r2SCAN+rVV10 predicts that a Cl atom (bonded to 2 In of the surface) of reacted SiMe3Cl (split into C3H9Si (on O) and Cl (on In)) on surface-hydroxylated bixbyite-structured In$_{2}$O$_{3}$(111) bearing 3.4 bridge-bonded OH per nm² (surface coverage 0.56 nm⁻²) (remark: other products may be lower) has a minimum adsorbate–substrate bond length d(Cl–In) of 2.63 angstrom, a Cl-In bond length to surface (max) of 2.83 angstrom and a z coordinate relative to the highest non-hydrogen atom of the slab without adsorbate of 0.5 angstrom.